Mo3Ag in Cmmm by r2SCAN meta-GGA -> ΔEf 0.26 eV/atom
orthorhombic ordered Cd0.8Hg0.2S0.6Se0.4 in No. 44 by DFT-LDA (remark: doubtful: it includes the strain energy of another functional's geometry) -> ΔEf -0.54 eV/atom